First-principles data

amorphous HfO₂ with 6.7 OH groups/nm², surface O atom (bonded to 3 Hf; 3.9 Å below the adsorbate-free surface's top heavy atom) beside intact adsorbed Sn(NMe2)4, areal coverage of 0.84 per square nanometer / r2SCAN+rVV10 (remark: one small patch, and a learned potential made the glass; at best metastable, as a reacted form is lower; a bond of the surface opens) / shortest O-Hf bond distance 1.98 Å / max. O-Hf bond distance 2.19 Å
AlClF(a) → AlF(a) + Cl(a) on the Al-terminated (110) face of Al₃Ti / RPBE//rev-vdW-DF2 (remark: this method puts whole depositions too far uphill) / surface reaction energy ΔE, each adsorbate in its own cell 0.41 eV
Al-substituted Nb(110) (one host atom replaced in the top layer) / rev-vdW-DF2 (remark: this method missed its lab check on pure metals) / Al_Nb defect formation energy with chemical potentials from solid Al and solid Nb -0.94 eV / E_segr from a like site at 4.6 Å depth to this site (negative if exothermic) -0.26 eV
amorphous SiO₂ dried to 1.4 free OH per nm², with strained Si atoms exposed, reaction Si3H8 → SiH(SiH3)2* + H* (opening one of the surface's Si-O bonds), surface cell area 1.45 nm², p = 10 Pa / transition-state theory on r2SCAN+rVV10 (remark: this method missed its lab check on sticking probabilities; one patch of a glass that a learned potential made; the slab has a lower form) / Arrhenius activation energy of the reaction from the adsorbed state at 250 °C 0.46 eV / base-10 logarithm of the Arrhenius A factor for reaction from the adsorbed precursor state in s⁻¹ at 250 °C 11.6 / log10 of the rate constant from the adsorbed state in s⁻¹ at 250 °C 7.2 / log10 kr (reverse reaction, kr in s⁻¹) at 250 °C -3.0 / log10 of the forward rate per site in s⁻¹ at 250 °C, ignoring the reverse reaction -1.2
C₂H₅* → C₂H₄* + H* on Mo(111) / harmonic transition-state theory on optB88-vdW//rev-vdW-DF2 (remark: the same calculation in rev-vdW-DF2 missed its lab check on barriers) / log10 kf(200 °C) in s⁻¹ 8.3 / log10 kf(300 °C) in s⁻¹ 9.1 / log10 kf(400 °C) in s⁻¹ 9.7 / lg(k_rev/s⁻¹) at 300 °C, site-normalised, unit coverages 5.5
amorphous InGaZnO4, O atom (bonded to 1 In, 2 Ga and 1 Zn; 3.43 Å from the defect) at interstitial H (charge +1; as a hydroxyl; nearest metals Ga at 2.4 Å, Zn at 2.4 Å, Zn at 2.5 Å, Zn at 2.8 Å and Ga at 2.9 Å) / r²SCAN (remark: such values missed their lab check; a learned potential made the glass) / ¹⁷O C_Q -2.55 MHz / η (EFG) 0.61
Si₄O₅N₂ on (001)-oriented Si, Si dangling bond (backed by three Si, a model of the Pb1 centre) near the interface, 1.0 Å into the Si from interface 2, total charge 0, reaction: Si-H → bare Si + H on a nearby anion / r²SCAN (remark: one path at one site in one model; the same calculation in HSE06 missed its lab check) / energy barrier from the initial state to the transition state 1.91 eV
Si(111), with one H on each top Si atom, etch step (*Si)GeH2F + HF(g) → *SiH + GeH2F2(g) (HF breaking the last Ge-Si back bond), 1.15 nm² cell / transition-state theory on r2SCAN+rVV10 (remark: this method missed its lab check on barriers) / log10 of the rate per empty site in s⁻¹ for gas-phase reactant at 1 Torr crossing the barrier at 25 °C -18.9 / log10 of the rate per empty site in s⁻¹ for gas-phase reactant at 1 Torr crossing the barrier at 250 °C -9.7 / log10 of the rate per empty site in s⁻¹ for gas-phase reactant at 1 Torr crossing the barrier at 600 °C -4.7 / common logarithm of the elementary-step rate constant in s⁻¹ at 25 °C, referenced to the adsorbed state -15.6 / common logarithm of the elementary-step rate constant in s⁻¹ at 250 °C, referenced to the adsorbed state -3.8 / common logarithm of the elementary-step rate constant in s⁻¹ at 600 °C, referenced to the adsorbed state 2.5
in-plane S divacancy in free-standing monolayer GaS / rev-vdW-DF2 (remark: such values missed their lab check) / transition level ε(+1/+2) measured from the VBM -0.37 eV / transition level ε(+1/+2) measured down from the CBM 2.80 eV / absolute (+2/+1) transition level (vacuum level = 0) -6.82 eV / transition level ε(0/+1) measured from the VBM 0.18 eV / transition level ε(0/+1) measured down from the CBM 2.25 eV / absolute (+1/0) transition level (vacuum level = 0) -6.27 eV
wurtzite GaN with Li on 4.17% of the cation sites and Nb on 4.17% of the cation sites, stress-free, one quasi-random Ga44Li2Nb2N48 cell, single domain / GGA-PBEsol (remark: not checked against measurements) / elastic tensor component C11 315 GPa / elastic tensor component C12 123 GPa / elastic tensor component C13 93 GPa / elastic tensor component C33 338 GPa / elastic tensor component C44 83 GPa
net reaction Ru(PF₃)₅(gas) + 15 CH₃CH(CH₃)OH(gas) → Ru(solid) + 15 CH₃C(CH₃)O(gas) + 5 PH₃(gas) + 15 HF(gas) / ωB97M(2) with measured sublimation enthalpies (remark: the same calculation in ωB97M-V missed its lab check) / ΔrH(298 K) 19.05 eV
an O vacancy in amorphous In-Ga-Zn oxide (In:Ga:Zn = 10:1:1), 177-atom sample no. 3, Fermi level at the conduction band minimum, against ½O2 / HSE06 (relaxed in HSE06) (remark: a learned potential made the glass; not checked against measurements) / formation energy of the energetically most favourable site, charge 0 2.28 eV
the aqueous cleavage of the Si-O bond of Si(CH2SiH3)(OH)2-OSiH3 (a cluster model of a low-k film or a silane's monolayer) by HF with H3O⁺, 3 further explicit waters, etchant at 1 mol/L, its parts already together, associative path / r2SCAN-D4/SMD//B3LYP-D4 (remark: this method missed its lab check) / G(INT4, adduct) − G(separated reactants) at 25 °C 45.1 kJ/mol / relative Gibbs energy of the post-reaction complex (25 °C, separated reactants as zero) 8.6 kJ/mol
amorphous InZnO_x (In/Zn = 5/1), In atom (bonded to 6 O at 2.07 to 2.37 Å), defect-free, melt-quenched sample 2 / r²SCAN (remark: such values missed their lab check, which had only other elements; a learned potential made the glass) / ¹¹⁵In quadrupolar coupling constant C_Q -165 MHz / η (EFG) 0.83
AlN with dual cation substitution by Zn (25%) and Si (25%) in the layered-hexagonal (h-BN-type) phase, layers held planar, stress-free, Al₂₄Zn₁₂Si₁₂N₄₈ SQS supercell, one configuration / r2SCAN+rVV10 / average effective coordination number of N 3.9 / average bond length lav of N 1.901 Å
amorphous Ga-Zn oxide (Ga:Zn = 1:2), Ga atom (neighbours O at 1.81, 1.81 and 1.92 Å; nearest metal Zn at 2.55 Å; 3.02 Å from the defect) with the most spin in its sphere at an O vacancy holding one H (charge 0; as H on metal; the missing O was bonded to 2 Ga and 1 Zn; nearest metals Zn at 1.6 Å, Ga at 1.8 Å, Zn at 3.0 Å, Ga at 3.0 Å and Zn at 3.4 Å) / HSE06 on r2SCAN geometries (remark: not checked against measurements; a learned potential made the glass; this method's Ga and In couplings were 30 to 70% too small in two measured radicals; the isotropic part lacks core polarization; this form is never the stable one in HSE06) / isotropic hyperfine parameter for ⁶⁹Ga 1173 MHz / ⁶⁹Ga principal HFCC (smallest in magnitude) 1097 MHz / principal ⁶⁹Ga hyperfine coupling constant of intermediate magnitude 1104 MHz / principal ⁶⁹Ga hyperfine coupling constant of largest magnitude 1319 MHz
amorphous Al₂O₃ with 7.2 OH/nm², reaction RuCp2 → Ru(C5H5)* + C5H5* (RuCp2 = bis(cyclopentadienyl)ruthenium), surface cell area 1.11 nm², p = 10 Pa / transition-state theory on r2SCAN+rVV10 (remark: this method missed its lab check on sticking probabilities; a higher saddle may lie on the way; one patch of a glass that a learned potential made; the product can fall back, so it assumes a further step that takes 1 s; the saddle covers only part of the step; the saddle may be that of another motion; the slab has a lower form; with estimated vibrations) / log10 of the site-normalised net rate (s⁻¹) at 150 °C, parallel reactions not considered -37.7 / log10 of the site-normalised net rate (s⁻¹) at 250 °C, parallel reactions not considered -33.1 / log10 of the site-normalised net rate (s⁻¹) at 350 °C, parallel reactions not considered -30.0 / log10 of the site-normalised net rate (s⁻¹) at 450 °C, parallel reactions not considered -27.8
hydroxyl-covered anatase TiO₂(001) with a terminal OH density of 4.7 × 10¹⁴ cm⁻², C atom (in C6H6N; bonded to N and 2 C) of the adsorbed product of the step OH* + aniline → NHPh* + H2O, areal coverage of 0.78 per square nanometer / r2SCAN+rVV10 (remark: the real surface's full reconstruction is left out; the product may have lower forms) / carbon–nitrogen bond length 1.38 Å / length of the C–C bond 1.41 Å / height relative to the topmost heavy atom of the surface before adsorption 1.3 Å
the gas-phase reaction Al(Me-amd)(CH3)2 → AlH(CH3)2 + CH3NC(CH3)NCH2, Me-amd: N,N'-dimethylacetamidinate / r2SCAN-D4//PBE0-D3(BJ) (remark: the same calculation in ωB97M-V missed its lab check) / ΔH_298K of reaction 326.3 kJ/mol
near-interfacial nitrogen vacancy in the Si₃N₄/Si(111) system, 4.2 Å deep in the a-Si₃N₄ layer measured from interface 2, bonded to 3 Si / HSE (remark: one site in one model; one charge is only metastable; includes a wider rearrangement of the stack; not converged with the cell's size; this method missed its lab check) / vertical charge transition level above the Si VBM (charge -1 → 0) 0.43 eV / E_relax after vertical transition (-1 → 0) 1.24 eV / configuration coordinate displacement ΔQ for the 0/-1 transition 2.7 amu^½ Å
transition state in the aqueous oxidation of the Ge-Ge bond of Ge(GeH3)(SiH3)(OH)-GeH3 (a cluster model of SiGe) by peracetic acid, 3 further explicit waters, etchant at 1 mol/L, one-step oxidation; at this point: 3 Ge-O bonds form, Ge-Ge breaks and O-O breaks / ωB97M-V/SMD//B3LYP-D4 (remark: probably too high, as this functional overestimates saddles with a long O-O bond) / WBI(Ge–Ge_leaving) 0.68 / IAO net charge q(Ge) of the central atom 0.47 e / leaving-germanium IAO charge 0.34 e / Wiberg index for the partially formed Ge-O bond 0.27
amorphous Si3N4 with 4.3 NH2 and 4.3 NH per nm², carrying the product of Mo(PhEt)2 → Mo(PhEt)* + PhEt, reaction Mo(PhEt)* + H2 → MoH(PhEt·H)*, supercell area of 1.16 nm² / rev-vdW-DF2//r2SCAN+rVV10 (remark: not checked against measurements; its edge-sharing tetrahedra may be unusually reactive; one patch of a glass that a learned potential made; other bonds change too; the path runs on past a lower product; the precursor's own reaction is doubtful; the reference surface relaxed to a lower form; the slab has a lower form) / ΔE_rxn (separated reactants → adsorbed products) 0.56 eV
In_i in amorphous Si₃N₄, total charge +3, EF halfway between the band edges, sample mean over cells with the metal at each cell's lowest-energy site / DD-PBE0 on r2SCAN geometries (remark: not checked against measurements; a learned potential made the glass; the guest binds to a flaw of the glass in some cells) / solution energy relative to a free In atom 1.30 eV
Rh (space group Fm3̄m, no. 225), (111) cleavage with Si replacing Rh atoms at the fracture plane, 4.0 Si atoms/nm² (1 per 4 primitive surface cells), charge-neutral supercell, cleaved between atomic layers 2.19 Å apart / r²SCAN (remark: this method missed its lab check) / E_seg per Si atom (bulk → relaxed cleavage surface, negative values weaken cohesion) -0.46 eV / change in relaxed work of separation ΔW_sep/W_sep,0 relative to the pure crystal -6.5 %
cubic Y₂O₃ (space group Ia3̄, no. 206), point defect Hᵢ, charge -1, atom: Y with 6 O at 2.24 to 2.39 Å and 1 H at 2.31 Å, 2.3 Å from the defect / PBEsol ΔSCF on r2SCAN geometries (remark: such values missed their lab check, which had only other elements) / Y 3d core-level shift relative to the same site in the perfect crystal -0.31 eV / Y 3d binding energy minus its site-averaged value in the defect-free lattice -0.34 eV
arsenic-doped 4H-SiC (P6_3mc) containing 1.0×10²¹ cm⁻³ of substitutional As_C (2.08% of that sublattice), neutral dopant in a periodic supercell, hexagonal site with 4 Si neighbors, undoped r2SCAN lattice parameters, 3m site symmetry, without SOC / LAK on r2SCAN geometries (remark: the same calculation in HSE06 missed its lab check; another form is close in energy, and other methods may prefer it) / calculated dopant-induced band-gap change ΔEg between host-derived band edges -0.148 eV
amorphous multicomponent oxide with In, Ga and Zn cations in a mole ratio of 5:1:3, O atom (bonded to 2 In and 2 Zn at 2.02 to 2.21 Å), defect-free, melt-quenched sample 3 / HSE06 on r2SCAN geometries (remark: such values missed their lab check; a learned potential made the glass; the sign means little, as η is near 1) / ¹⁷O C_Q 2.33 MHz
V_O near the a-Al₂O₃/a-SiO₂ interface, 2.1 Å deep in the a-Al₂O₃ layer measured from interface 2, bonded to 3 Al / HSE (remark: one site in one model; a metastable level; includes a wider rearrangement of the stack; this method missed its lab check) / Fermi level above the amorphous Al₂O₃ VBM at which charge states +1 and 0 have equal formation energy 2.49 eV / trap level (+1/0) below EC of a-Al₂O₃ 2.95 eV / Fermi level above the amorphous SiO₂ VBM at which charge states +1 and 0 have equal formation energy 2.97 eV / trap level (+1/0) below EC of a-SiO₂ 4.50 eV
rutile SnO₂, point defect Be_{Sn} / r²SCAN (remark: this charge state isn't settled) / Bader charge of the Be atom in charge state +2 1.76 e / Bader charge of the Be atom in charge state +1 1.77 e / Bader charge of the Be atom in charge state -2 1.79 e
gaseous AlFBr2, name: dibromofluoroaluminium / ωB97M-V//ωB97X-D3(BJ) / Br 4p AO contribution to the ionized MO (vertical ionization) 98 % / root-mean-square (RMS) radius of the orbital from which the electron is removed in vertical ionization 2.3 Å
amorphous multicomponent oxide with In, Ga and Zn cations in a mole ratio of 1:4:1, In atom (bonded to 5 O; to 6 O without the defect; 3.95 Å from the defect) at an O vacancy holding one H (charge +1; as H on metal; the missing O was bonded to 1 In and 2 Ga; nearest metals Zn at 2.0 Å, In at 2.3 Å, Ga at 2.7 Å, Ga at 3.1 Å and Ga at 3.4 Å) / r²SCAN (remark: not checked against measurements; a learned potential made the glass; includes a lasting rearrangement of the glass; without the cell's charged background, about 0.2 eV higher per unit of positive charge; with the core hole its sign may differ) / initial-state In 1s core-level binding energy shift relative to the In average in the defect-free film 0.01 eV / initial-state In 1s core-level binding energy shift relative to the same atom in the defect-free structure 0.07 eV
gas-phase dissociative electron attachment e⁻ + Ni(NMe2) → Ni⁻ + NMe2 / CCSD(T)//ωB97X-D3(BJ) (remark: not checked against measurements; spin-contaminated) / thermochemical threshold at 0 K 1.26 eV